Q: What does GGA-PBEsol give for a gold atom occupying a silver lattice site in AgAl6 [R-3, #148] (1 in 4)?
A: The a is 7.519 Å, the length of lattice vector c is 7.006 Å, the mean distance between the dopant and its 12 nearest neighbours is 2.849 Å and the relative change in volume per atom is -0.174 %.

Task: estimate the PBE+D3(BJ) result for a tellurium atom occupying a sulfur lattice site (site 3 of 3) in W2S3Se [P3m1, #156] (1 in 12).
Answer: substitution energy E_sub 1.47 eV